Simulation summary

LaYAl2O6 [#121]
functional: revTPSS
average electron effective mass: 0.61 m0

GeO2 [#56]
functional: PBE
average electron effective mass: 0.40 m0

Li2TaNbO6 [C2]
functional: PBE
remark: doubtful
average electron effective mass: 4.18 m0

AlB5N6 [#8], biaxial ε∥ = +2.4%, (001) plane
functional: LDA
remark: doubtful
average electron effective mass: 0.73 m0

K3TaO8 [#121]
functional: PBEsol
average electron effective mass: 1.50 m0

HfZr2TiO8 [#121], uniaxially strained by +3% along [100], zero transverse strain
functional: r2SCAN
average electron effective mass: 2.86 m0

BaSrTi2O6 [P4/mmm]
functional: PBEsol+U
average electron effective mass: 0.62 m0

GeSi13 [#160], biaxial ε∥ = -1%, (0001) plane
functional: PBE
average electron effective mass: 0.27 m0

YScTa2O8 [#3], -0.8% strain applied along the [010] axis
functional: PBEsol
remark: doubtful
average electron effective mass: 1.79 m0

SnGe2N4 [#74], biaxial ε∥ = +1%, (001) plane
functional: PBE
average electron effective mass: 0.14 m0

ZrTiO4 [#119], biaxial ε∥ = +2%, (001) plane
functional: WC
average electron effective mass: 0.68 m0

BaCaOSe [#123], under 4.5 GPa
functional: PBE
average electron effective mass: 0.37 m0

GaAlS3 [#148]
functional: optB86b-vdW
remark: doubtful
average electron effective mass: 0.15 m0

BaSnZr2O6 [#25], biaxial ε∥ = +1%, (001) plane
functional: PBEsol
average electron effective mass: 0.83 m0

RbBiO2 [#166]
functional: PBE+D3(BJ)
average electron effective mass: 0.34 m0

GeHfO3 [Pm-3m], at 3 GPa
functional: PBEsol
average electron effective mass: 0.27 m0